Relaxed structures from a DFT study of these cases:
- N on O's site with added H near the interface of amorphous Al2O3 on amorphous InGaZn4O7
- N on O's site near the interface of amorphous Al2O3 on amorphous InGaZn4O7

They can include metastable forms and reference structures, such as a clean host or a free molecule. Learned potentials proposed many of the starting structures, and made any amorphous part.

A periodic cell (Al52Ga11HIn11NO154Zn44), relaxed in r2SCAN:
274
Lattice="11 0 0 0 11 0 0 0 25.5228" pbc="T T T"
Zn 3.564 4.406 0.05
Al 3.615 1.361 0.06
Zn 0.553 1.34 0.221
O 5.517 3.898 0.17
O 8.556 7.754 0.167
Al 10.679 4.583 0.36
Zn 2.231 6.984 0.397
Zn 5.082 8.636 0.388
Ga 6.64 0.506 0.52
Zn 10.509 7.907 0.452
O 7.001 9.736 0.58
In 7.558 5.816 0.667
O 3.201 8.849 0.796
Zn 8.613 2.308 1.429
O 2.989 5.608 1.444
O 6.006 7.201 1.43
O 3.953 1.879 1.715
O 10.419 1.567 1.84
O 6.868 1.377 2.122
O 7.759 3.99 2.067
O 10.85 4.479 2.149
O 0.873 7.608 2.089
In 7.746 8.456 2.12
In 5.696 3.208 2.281
Zn 4.457 6.529 2.392
Zn 1.354 5.704 2.594
O 8.692 6.604 2.559
Zn 2.363 8.907 2.648
Zn 10.735 10.9 2.799
O 9.545 9.373 2.935
O 1.679 10.691 3.026
Ga 3.05 0.963 3.071
Zn 0.333 2.781 3.175
O 4.87 4.892 3.333
Zn 10.484 7.695 3.534
In 8.945 4.827 3.645
O 3.799 7.918 3.63
O 6.952 9.593 3.646
O 2.161 2.449 3.809
O 4.407 10.992 3.83
Zn 6.306 0.635 3.852
O 5.483 2.531 4.387
O 1.957 5.472 4.452
Zn 5.274 8.957 4.457
Ga 8.65 10.034 4.583
O 10.202 3.371 4.714
In 3.433 3.852 4.683
O 10.284 0.178 4.782
Zn 5.73 5.772 4.847
O 0.929 8.378 4.841
O 9.964 6.303 5.033
Zn 2.611 7.308 5.088
O 7.68 0.464 5.333
O 7.563 5.036 5.276
Zn 0.999 10.323 5.253
O 6.349 7.401 5.584
Zn 4.314 0.532 5.713
In 0.385 4.832 5.754
O 8.932 8.642 5.755
Zn 9.448 1.598 5.901
Ga 8.126 6.882 5.911
O 2.45 0.277 6.149
O 4.646 4.683 6.114
In 6.457 3.265 6.178
O 5.09 9.773 6.213
In 10.748 7.946 6.599
O 1.856 3.604 6.66
O 3.274 7.746 6.839
Zn 6.678 10.819 6.894
O 5.429 1.482 7.035
Zn 1.55 1.677 7.014
O 8.218 2.493 7.131
Zn 5.377 8.181 7.284
O 0.597 6.175 7.431
O 0.764 9.546 7.39
Zn 2.825 9.621 7.385
O 10.733 1.515 7.58
O 8.775 6.925 7.721
Zn 4.693 5.148 8.003
O 6.257 4.053 8.212
Zn 2.374 6.811 8.234
O 6.826 9.638 8.401
Zn 9.72 2.904 8.517
Ga 1.986 3.866 8.523
Zn 4.251 1.221 8.557
O 5.615 6.778 8.568
Zn 0.099 10.871 8.619
Zn 7.005 2.354 8.763
Zn 7.303 5.655 8.84
O 2.584 2.16 8.902
Zn 10.248 5.755 8.933
O 3.816 10.364 8.861
O 3.122 5.145 9.156
In 8.395 8.526 9.183
O 8.793 4.504 9.328
O 0.392 4.028 9.395
O 9.581 10.167 9.684
O 2.304 7.771 9.838
O 5.703 1.422 9.925
Zn 5.737 10.245 10.018
O 8.585 2.078 10.051
O 10.405 7.187 10.236
O 1.206 10.984 10.244
O 7.565 7.077 10.426
Zn 5.585 7.298 10.479
In 2.918 9.613 10.679
Ga 8.612 0.405 10.775
In 2.176 1.708 10.978
Ga 1.048 7.296 11.049
Ga 8.415 3.712 11.079
O 4.823 8.915 11.085
Zn 0.392 4.389 11.348
Zn 3.466 5.14 11.253
O 7.236 10.384 11.294
Ga 5.425 2.489 11.383
O 6.596 3.949 11.363
Zn 10.857 10.05 11.405
O 3.724 3.205 11.571
Zn 8.992 6.953 11.75
O 9.598 4.953 11.833
O 3.471 0.327 11.854
O 1.62 5.78 12.049
N 4.823 6.226 12.129
O 1.187 8.824 12.065
O 9.766 0.418 12.207
O 0.735 2.664 12.16
H 4.475 7.189 12.209
Zn 6.483 5.406 12.726
O 9.376 8.629 12.686
O 8.46 2.659 12.849
Zn 7.828 9.701 12.969
O 5.662 1.62 13.113
Ga 10.187 1.999 13.13
Al 4.146 0.516 13.441
O 8.013 6.233 13.645
Zn 0 8.581 13.687
Zn 9.637 5.235 13.79
O 2.894 7.471 13.946
Zn 4.303 3.295 13.975
Al 1.853 6.034 13.989
Ga 7.114 2.457 14.074
Zn 1.594 2.635 14.143
O 2.698 4.438 14.222
O 0.129 6.654 14.232
Zn 4.706 6.807 14.22
O 3.252 1.681 14.332
O 6.178 4.092 14.323
O 0.212 1.223 14.402
O 10.51 3.693 14.39
O 6.172 8.098 14.368
O 4.196 9.992 14.386
O 7.171 10.482 14.597
Al 2.827 8.931 14.909
O 1.204 9.612 14.851
Al 7.614 7.271 15.04
Al 5.741 9.649 15.29
Al 0.331 10.985 15.556
O 7.767 1.834 15.699
Al 8.072 0.127 15.944
O 4.392 5.763 15.905
O 9.106 7.765 15.895
O 9.676 10.392 15.941
O 1.748 5.967 15.979
Al 10.72 3.731 16.116
Al 2.893 4.438 16.111
Al 5.929 4.689 16.084
Al 0.097 6.702 16.064
O 1.472 3.224 16.245
O 4.584 3.295 16.17
O 6.922 6.282 16.324
O 5.331 0.136 16.575
O 10.053 5.363 16.587
O 3.197 8.382 16.566
O 6.464 8.917 16.78
O 7.398 4.053 16.995
Al 9.745 8.965 16.994
O 0.876 0.497 17.07
Al 4.812 1.778 17.073
O 0.339 8.182 17.091
O 9.844 2.771 17.242
Al 3.515 6.526 17.399
Al 1.589 1.967 17.522
Al 7.946 2.415 17.532
Al 8.467 5.363 17.52
O 7.746 0.109 17.726
Al 1.931 8.658 17.824
O 3.267 1.524 17.918
O 3.094 4.765 17.875
Al 6.449 7.483 17.873
Al 6.095 10.277 18.02
O 6.128 2.299 18.199
O 5.039 6.539 18.407
O 7.784 6.601 18.63
O 2.444 7.213 18.634
O 9.449 9.434 18.681
O 2.234 10.038 18.838
O 1.094 2.957 18.896
Al 10.181 3.077 19.098
O 9.172 4.577 19.073
O 5.961 8.831 19.114
O 8.764 1.92 19.156
Al 8.949 0.158 19.27
Al 3.331 0.355 19.257
O 5.084 0.139 19.36
Al 2.509 4.197 19.433
Al 5.731 3.087 19.709
O 6.452 4.679 20.046
O 3.925 3.117 20.074
O 1.152 5.295 20.059
Al 5.202 5.928 20.076
O 0.73 8.416 20.14
Al 10.002 8.497 20.068
Al 8.212 5.607 20.164
O 10.673 0.257 20.261
Al 2.031 6.966 20.341
Al 1.185 10.144 20.425
O 9.381 6.97 20.488
O 3.574 5.594 20.628
Al 5.022 8.651 20.602
O 7.739 10.803 20.562
O 2.436 0.434 20.792
Al 6.095 0.358 20.907
O 10.549 3.035 20.934
O 3.292 8.351 20.996
O 5.878 2.084 21.154
O 5.844 7.158 21.194
Al 0.591 4.363 21.421
O 9.515 9.187 21.644
Al 10.741 1.437 21.673
O 5.284 9.988 21.69
Al 4.216 2.654 21.839
O 8.366 5.544 22.035
O 2.208 3.752 22.052
O 1.827 6.638 22.145
Al 9.029 7.294 22.2
Al 8.4 10.482 22.23
O 0.945 10.072 22.363
O 9.229 1.131 22.52
Al 3.288 5.344 22.513
Al 2.342 0.327 22.59
O 3.948 1.161 22.772
O 4.712 4.097 22.81
Al 2.963 8.077 22.768
O 1.058 1.623 22.942
O 6.828 0.334 22.99
O 10.794 4.806 22.962
O 7.627 7.943 23.004
Al 5.97 7.221 23.09
O 4.204 6.838 23.168
Al 8.96 4.576 23.347
O 10.434 7.495 23.288
O 7.552 3.38 23.401
Al 10.613 9.312 23.387
Al 5.055 10.572 23.408
O 3.247 9.855 23.505
Al 7.898 1.662 23.558
Al 0.819 6.356 23.672
Al 1.643 3.27 23.786
O 8.958 9.951 23.897
Al 6.036 4.219 23.999
O 2.275 5.095 24.092
O 5.75 8.87 24.105
O 6.532 5.883 24.211
O 1.931 7.869 24.241
Al 7.694 8.892 24.559
O 3.023 2.747 24.767
Al 2.114 9.579 25.03
O 5.042 0.424 25.094
O 0.394 3.166 25.119
O 9.073 4.734 25.13
O 0.291 9.545 25.098
O 8.017 1.475 25.282
O 0.337 6.149 25.437
O 2.171 0.332 25.514

A periodic cell (Al52Ga11HIn11NO154Zn44, charge +4, net moment 2 μB), relaxed in r2SCAN:
274
Lattice="11 0 0 0 11 0 0 0 25.5228" pbc="T T T"
O 2.217 0.265 0.022
Al 3.648 1.309 0.018
Zn 3.56 4.294 0.043
O 5.495 3.775 0.133
Zn 0.59 1.278 0.184
Zn 2.388 6.855 0.244
O 8.615 7.744 0.232
Al 10.716 4.525 0.335
Zn 10.576 7.859 0.437
Zn 5.129 8.643 0.416
Ga 6.68 0.473 0.507
O 7.04 9.704 0.609
In 7.62 5.834 0.685
O 3.226 8.762 0.771
Zn 8.656 2.302 1.364
O 3.011 5.548 1.427
O 6.049 7.213 1.473
O 3.962 1.866 1.679
O 10.456 1.546 1.822
O 7.794 3.976 2.035
O 6.917 1.348 2.11
O 10.862 4.434 2.135
O 0.837 7.603 2.129
In 5.755 3.165 2.198
In 7.757 8.465 2.187
Zn 4.461 6.535 2.341
Zn 1.335 5.71 2.504
O 8.685 6.598 2.628
Zn 2.338 8.867 2.555
Zn 10.672 10.892 2.768
Ga 3.073 0.951 3.007
O 1.686 10.677 3.02
O 9.535 9.364 3.063
Zn 0.361 2.756 3.168
O 4.928 4.864 3.212
Zn 10.479 7.676 3.538
In 8.978 4.781 3.614
O 3.799 7.929 3.598
O 6.977 9.668 3.716
O 4.414 0.015 3.862
Zn 6.384 0.679 3.877
O 2.192 2.393 3.851
O 5.547 2.523 4.342
Zn 5.195 9.116 4.31
O 1.948 5.459 4.397
In 3.484 3.887 4.51
Zn 5.9 5.705 4.646
O 10.239 3.374 4.718
Ga 8.685 10.058 4.702
O 10.33 0.213 4.811
O 0.986 8.466 4.882
O 9.967 6.37 5.047
Zn 2.599 7.276 5.007
Zn 1.152 10.432 5.004
O 7.625 4.952 5.292
O 6.51 7.37 5.35
O 7.701 0.481 5.48
Zn 4.284 0.574 5.716
In 0.391 4.869 5.73
Zn 9.476 1.637 5.917
O 4.687 4.729 5.949
Ga 8.243 6.873 5.88
O 8.992 8.734 5.984
In 6.475 3.237 6.135
O 2.455 0.144 6.279
O 5.003 9.719 6.258
In 10.897 8.094 6.615
O 1.768 3.591 6.703
O 3.256 7.592 6.803
Zn 5.273 7.872 6.771
O 5.392 1.478 7.002
Zn 1.604 1.67 6.966
Zn 6.599 10.777 6.971
O 8.328 2.666 7.18
O 0.517 6.213 7.429
Zn 3.098 9.553 7.384
O 10.806 1.399 7.602
O 8.675 6.871 7.746
Zn 4.491 5.283 7.766
O 1.051 9.232 7.938
O 5.824 3.917 8.241
O 5.57 6.8 8.342
Zn 2.187 6.972 8.285
Zn 4.511 2.361 8.479
Ga 1.838 3.879 8.536
Zn 9.86 2.789 8.565
O 6.894 9.783 8.595
Zn 0.233 10.833 8.665
Zn 7.259 2.774 8.829
Zn 10.069 5.755 8.838
Zn 7.197 5.929 8.83
O 2.644 2.247 8.975
O 2.997 5.197 9.025
In 8.59 8.625 9.063
O 4.196 9.639 9.203
O 0.199 4.082 9.373
O 8.431 4.602 9.4
Zn 5.681 8.304 9.561
O 9.593 10.326 9.734
O 5.788 1.785 9.94
Zn 5.577 10.83 10.049
O 10.287 7.251 10.125
O 2.415 7.532 10.101
O 8.695 2.219 10.151
O 7.38 7.426 10.32
O 1.243 0.114 10.389
Ga 8.487 0.496 10.739
H 6.138 4.783 10.705
In 2.696 9.582 10.651
Zn 3.209 5.412 11.006
In 2.281 1.803 11.138
Ga 0.862 7.317 11.061
Ga 8.391 3.87 11.159
Ga 5.325 2.68 11.448
O 3.687 3.488 11.435
O 6.477 4.258 11.45
Zn 0.24 4.437 11.376
O 7.013 10.633 11.352
O 3.862 0.214 11.509
Zn 10.75 10.204 11.485
O 4.797 7.713 11.594
Zn 8.766 7.127 11.688
O 9.486 5.184 11.856
N 4.808 6.513 11.877
O 1.1 8.889 11.994
O 0.572 2.693 12.082
O 1.489 5.805 12.063
O 9.52 0.479 12.307
O 9.352 8.784 12.517
O 8.303 2.847 12.827
Zn 7.917 9.962 12.938
O 5.595 1.816 13.128
Ga 10.031 2.106 13.125
Zn 6.288 5.858 13.126
Al 4.2 0.561 13.206
O 2.976 1.742 13.544
Zn 10.862 8.643 13.672
Zn 9.485 5.426 13.841
O 7.932 6.57 13.754
O 2.792 7.514 13.927
Al 1.728 6.087 13.998
Zn 1.424 2.764 14.082
Zn 4.168 3.277 14.116
Ga 7.038 2.629 14.152
O 0.006 6.764 14.188
O 4.144 10.152 14.235
O 10.383 3.824 14.328
O 6.105 4.289 14.319
O 2.628 4.482 14.268
O 0.022 1.396 14.459
O 5.843 8.022 14.487
O 1.097 9.789 14.629
O 7.097 10.367 14.597
Al 2.706 9.127 14.687
Zn 4.288 7.125 15.13
Al 7.432 7.482 15.291
Al 5.594 9.661 15.312
Al 0.238 0.066 15.503
O 7.712 1.803 15.649
Al 8.007 0.082 15.916
O 1.525 5.953 15.912
O 9.629 10.377 15.889
O 4.765 3.048 16.028
Al 10.91 6.76 16.039
O 9.11 7.73 16.004
Al 10.614 3.688 16.067
Al 5.909 4.621 16.149
O 1.377 3.177 16.226
Al 2.576 4.541 16.175
O 4.208 5.574 16.221
O 3.262 8.666 16.304
O 6.698 6.277 16.359
O 5.333 0.003 16.599
O 10.002 5.322 16.578
O 6.63 8.804 16.732
O 0.899 0.464 16.998
O 7.419 4.023 16.99
O 0.408 8.238 16.992
Al 9.797 9.005 17.015
Al 4.871 1.67 17.126
O 9.797 2.722 17.232
Al 1.6 1.914 17.534
Al 7.957 2.345 17.548
Al 8.553 5.229 17.627
Al 2.072 8.62 17.65
O 7.753 0.085 17.703
O 3.292 1.456 17.901
Al 3.67 6.034 17.919
Al 6.486 7.351 17.933
O 2.952 4.454 17.985
Al 6.161 10.176 18.034
O 6.165 2.261 18.21
O 2.554 7.178 18.542
O 5.21 6.274 18.617
O 7.856 6.505 18.644
O 9.472 9.393 18.697
O 2.281 9.945 18.774
O 1.074 2.793 18.96
O 5.892 8.701 19.047
Al 10.199 2.971 19.143
O 9.23 4.487 19.133
Al 3.379 0.252 19.228
O 8.771 1.85 19.174
O 5.149 0.071 19.337
Al 8.993 0.1 19.309
Al 2.476 3.972 19.657
Al 5.823 2.982 19.762
O 1.153 5.254 20.02
O 4.007 2.986 20.142
O 0.753 8.339 20.098
Al 10.023 8.421 20.074
O 10.707 0.209 20.248
O 6.571 4.543 20.171
Al 8.274 5.523 20.229
Al 5.316 5.76 20.317
Al 2.005 6.936 20.3
Al 1.217 10.07 20.378
O 9.436 6.887 20.522
O 7.764 10.685 20.55
O 3.61 5.487 20.614
Al 5.033 8.541 20.604
O 2.488 0.329 20.755
Al 6.137 0.245 20.922
O 10.534 3.004 20.973
O 3.305 8.251 20.954
O 5.992 1.975 21.189
O 5.911 7.106 21.261
Al 0.515 4.4 21.414
O 9.542 9.115 21.644
Al 10.766 1.389 21.67
O 5.303 9.883 21.676
Al 4.372 2.531 21.881
O 2.145 3.751 21.959
O 8.369 5.514 22.08
O 1.827 6.576 22.115
Al 9.05 7.255 22.233
Al 8.431 10.406 22.239
O 0.986 9.987 22.329
Al 2.381 0.241 22.55
O 9.243 1.065 22.492
Al 3.275 5.28 22.499
Al 2.968 8.018 22.735
O 4.003 1.057 22.763
O 4.741 4.04 22.789
O 1.109 1.548 22.904
O 6.856 0.241 22.982
O 10.78 4.795 22.981
O 7.661 7.894 23.066
O 4.213 6.778 23.153
Al 5.991 7.192 23.16
O 10.451 7.457 23.32
O 7.565 3.331 23.406
Al 8.962 4.529 23.376
Al 10.658 9.268 23.387
Al 5.088 10.483 23.409
Al 7.913 1.605 23.526
O 3.273 9.784 23.489
Al 1.648 3.197 23.724
Al 0.818 6.308 23.661
O 9.009 9.91 23.905
Al 6.056 4.173 24.01
O 2.291 5.023 24.065
O 5.771 8.823 24.131
O 1.94 7.817 24.207
O 6.53 5.838 24.273
Al 7.757 8.86 24.598
O 3.036 2.668 24.693
Al 2.149 9.525 25.013
O 5.076 0.355 25.096
O 0.411 3.102 25.077
O 9.097 4.7 25.148
O 0.335 9.512 25.095
O 8.05 1.428 25.255
O 0.402 6.093 25.452

A periodic cell (Al52Ga11HIn11NO154Zn44, charge +4, net moment 2 μB), relaxed in r2SCAN:
274
Lattice="11 0 0 0 11 0 0 0 25.5228" pbc="T T T"
O 2.21 0.271 0.017
Al 3.64 1.317 0.025
O 5.481 3.744 0.142
Zn 3.554 4.274 0.062
Zn 0.581 1.284 0.184
Zn 2.432 6.82 0.179
O 8.624 7.764 0.249
Al 10.707 4.534 0.333
Zn 5.13 8.652 0.421
Ga 6.679 0.478 0.513
Zn 10.586 7.86 0.463
O 7.043 9.711 0.619
In 7.627 5.846 0.696
O 3.224 8.753 0.766
Zn 8.66 2.294 1.385
O 3.01 5.551 1.422
O 6.046 7.22 1.48
O 3.934 1.868 1.693
O 10.456 1.53 1.835
O 7.795 3.964 2.037
O 6.916 1.333 2.127
O 10.861 4.425 2.134
In 5.759 3.151 2.208
O 0.815 7.595 2.15
In 7.756 8.463 2.198
Zn 4.465 6.523 2.341
Zn 1.334 5.71 2.492
Zn 2.334 8.835 2.543
O 8.675 6.582 2.629
Zn 10.644 10.877 2.785
Ga 3.059 0.922 3.009
O 1.671 10.647 3.007
O 9.526 9.339 3.113
Zn 0.362 2.751 3.169
O 4.926 4.851 3.21
In 8.979 4.764 3.617
Zn 10.468 7.643 3.561
O 3.786 7.903 3.602
O 6.969 9.632 3.745
Zn 6.376 0.646 3.884
O 2.177 2.348 3.896
O 4.406 10.982 3.85
O 5.533 2.5 4.341
Zn 5.184 9.078 4.321
O 1.943 5.423 4.389
In 3.49 3.858 4.504
O 10.248 3.358 4.726
Zn 5.895 5.685 4.656
O 10.324 0.184 4.839
Ga 8.675 10.011 4.754
O 0.98 8.414 4.904
Zn 2.606 7.229 5.015
Zn 1.143 10.366 4.97
O 9.95 6.344 5.057
O 7.617 4.911 5.284
O 6.517 7.34 5.377
O 7.682 0.441 5.496
Zn 4.254 0.534 5.704
In 0.394 4.854 5.737
Zn 9.441 1.598 5.932
O 4.676 4.712 5.946
Ga 8.236 6.802 5.913
In 6.468 3.204 6.139
O 8.992 8.711 6.082
O 2.421 0.11 6.245
O 4.965 9.671 6.262
Zn 1.486 1.659 6.715
O 1.775 3.551 6.703
In 10.924 8.079 6.656
O 3.25 7.534 6.814
Zn 5.273 7.826 6.804
O 5.359 1.438 6.98
Zn 6.553 10.756 6.982
O 8.305 2.613 7.185
O 0.519 6.188 7.432
Zn 3.09 9.508 7.365
O 10.799 1.4 7.599
Zn 4.507 5.23 7.776
O 8.634 6.76 7.762
O 1.089 9.216 7.979
O 5.852 3.863 8.204
Zn 2.216 6.87 8.302
O 5.57 6.746 8.371
Zn 4.521 2.302 8.479
Ga 1.858 3.757 8.549
Zn 9.83 2.781 8.585
O 6.854 9.769 8.6
Zn 0.252 10.843 8.644
Zn 10.07 5.705 8.83
Zn 7.264 2.726 8.857
In 8.522 8.555 8.934
O 3.006 5.101 9.022
Zn 7.138 5.779 8.967
O 2.701 2.199 9.088
O 4.178 9.565 9.186
O 0.226 4.028 9.363
O 8.512 4.504 9.391
Zn 5.669 8.248 9.595
O 9.568 10.225 9.645
O 5.79 1.73 9.934
O 10.316 7.189 10.123
O 2.433 7.409 10.138
Zn 5.504 10.785 10.105
O 8.684 2.125 10.197
O 7.388 7.383 10.299
O 1.21 0.054 10.399
In 2.643 9.517 10.571
Ga 8.429 0.36 10.653
Zn 3.258 5.345 10.989
Ga 0.867 7.196 11.087
In 2.329 1.723 11.175
Ga 8.397 3.824 11.188
Zn 0.24 4.347 11.342
Ga 5.458 2.783 11.379
Zn 10.698 10.002 11.356
O 6.979 10.534 11.357
O 3.871 0.094 11.5
O 6.604 4.205 11.464
O 3.766 3.485 11.563
Zn 8.792 7.07 11.623
O 4.794 7.681 11.652
O 9.527 5.142 11.864
N 4.787 6.471 11.924
O 0.567 2.593 12.026
O 1.116 8.791 11.987
O 1.478 5.705 12.119
O 9.493 0.296 12.221
O 9.322 8.702 12.525
Ga 10.084 1.857 12.927
Zn 6.411 5.575 12.867
O 8.514 2.868 12.977
H 3.036 7.599 13.037
Zn 7.883 9.891 12.964
O 5.633 1.803 13.107
Al 4.244 0.554 13.164
O 2.951 1.693 13.439
O 7.907 6.432 13.706
Zn 10.853 8.695 13.663
Zn 4.206 3.331 13.803
Zn 9.525 5.411 13.842
O 2.787 7.582 13.968
Ga 7.102 2.592 14.143
Zn 1.448 2.684 14.145
Al 1.405 5.628 14.057
O 6.112 4.211 14.326
O 0.034 4.297 14.329
O 2.769 4.473 14.288
O 0.065 6.886 14.271
O 4.121 10.202 14.275
O 5.897 8.164 14.397
O 10.895 1.529 14.486
O 1.057 9.924 14.565
O 7.104 10.482 14.604
Al 2.654 9.276 14.752
Al 7.404 7.433 15.13
Zn 4.41 7.252 15.164
Al 5.609 9.765 15.313
Al 0.188 0.171 15.498
O 7.746 1.864 15.728
O 8.907 7.948 15.93
O 9.615 10.497 15.922
Al 7.97 0.135 15.983
O 1.413 5.658 16.033
O 4.571 3.22 16.091
Al 5.889 4.713 16.099
Al 0.02 6.838 16.065
O 1.588 3.089 16.208
Al 0.015 4.108 16.157
Al 2.918 4.331 16.175
O 4.199 5.705 16.215
O 6.625 6.378 16.304
O 3.122 8.664 16.308
O 9.923 5.567 16.54
O 5.347 0.169 16.562
O 6.231 8.864 16.78
O 7.42 4.162 16.914
O 0.939 0.459 16.975
O 0.355 8.315 16.973
Al 9.712 9.074 16.988
Al 4.874 1.789 17.14
O 9.979 3.072 17.136
Al 8.076 2.576 17.435
Al 1.635 1.899 17.542
Al 8.543 5.341 17.609
Al 2.001 8.694 17.699
O 7.717 10.906 17.733
O 3.318 1.484 17.94
Al 3.612 6.111 17.895
Al 6.42 7.439 17.925
O 3.05 4.481 18.028
Al 6.07 10.21 18.044
O 6.225 2.362 18.177
O 2.466 7.214 18.535
O 5.136 6.399 18.632
O 7.798 6.573 18.624
O 9.516 9.409 18.699
O 2.271 10.002 18.813
O 8.917 1.838 18.894
O 1.119 2.83 18.943
Al 10.262 3.063 19.056
O 9.162 4.517 19.106
Al 8.976 0.103 19.238
O 5.967 8.768 19.151
Al 3.376 0.306 19.275
O 5.14 0.134 19.354
Al 5.824 3.018 19.748
Al 2.51 4.008 19.673
O 1.141 5.274 20.007
O 6.537 4.596 20.146
O 0.748 8.373 20.119
Al 10.016 8.443 20.079
O 4.015 2.993 20.165
Al 8.226 5.565 20.215
O 10.7 0.233 20.264
Al 5.283 5.81 20.301
Al 1.987 6.96 20.31
Al 1.197 10.11 20.413
O 9.416 6.906 20.507
O 3.592 5.499 20.63
Al 5.053 8.562 20.643
O 7.803 10.8 20.555
O 2.477 0.361 20.792
Al 6.154 0.278 20.923
O 10.516 3.038 20.911
O 3.315 8.261 20.96
O 6.02 2.014 21.183
O 5.9 7.11 21.297
Al 0.5 4.42 21.402
Al 10.758 1.436 21.647
O 9.509 9.128 21.642
O 5.314 9.923 21.689
Al 4.404 2.544 21.892
O 2.123 3.781 21.962
O 8.35 5.531 22.068
O 1.815 6.593 22.119
Al 9.032 7.276 22.225
Al 8.456 10.467 22.235
O 0.979 10.001 22.356
O 9.257 1.121 22.515
Al 3.264 5.294 22.51
Al 2.376 0.268 22.578
Al 2.96 8.037 22.738
O 4.013 1.078 22.778
O 4.73 4.053 22.809
O 1.096 1.579 22.896
O 6.866 0.274 22.991
O 10.762 4.805 22.972
O 7.659 7.876 23.105
O 4.195 6.794 23.181
Al 5.981 7.195 23.188
O 10.438 7.471 23.311
O 7.553 3.353 23.419
Al 8.944 4.556 23.371
Al 10.653 9.279 23.408
Al 5.092 10.505 23.417
Al 7.916 1.634 23.546
O 3.272 9.8 23.496
Al 1.632 3.213 23.723
Al 0.796 6.323 23.656
O 9.008 9.933 23.903
Al 6.043 4.178 24.031
O 2.281 5.038 24.076
O 5.769 8.843 24.136
O 1.921 7.835 24.202
O 6.505 5.842 24.307
Al 7.765 8.874 24.605
O 3.012 2.671 24.7
Al 2.142 9.528 25.02
O 5.073 0.367 25.11
O 0.395 3.108 25.078
O 9.091 4.724 25.144
O 0.326 9.519 25.117
O 8.049 1.442 25.272
O 0.399 6.1 25.452
